Simulation summary

We ran r²SCAN+rVV10 on tricarbonyl(1,3-cyclohexadiene)ruthenium adsorbed on a full inhibitor layer of acetic acid (bound by AcOH + OH* → C2H3O2* + H2O; 0.7 per nm²) on methylated amorphous SiO2 (a model of SiOCH), with 2.8 Si-CH3 and 1.4 OH per nm² (1.45 nm² cell) (remark: one patch of a glass that a learned potential made; the slab may have a lower form) and found that its closest H···Si contact, H of the molecule to Si of the surface is 2.84 Å, its precursor Ru height relative to the top of the undisturbed layer (highest heavy atom) is 0.7 Å and its Bader net charge of the adsorbate is 0.00 e.